First-principles data

When Al2Ga2N2AsP [Pm] is calculated with BLYP (remark: doubtful: it includes the strain energy of another functional's geometry), the enthalpy of mixing ΔH_mix from the R3m end members GaAlNP and GaAlNAs is 5.037 meV per atom.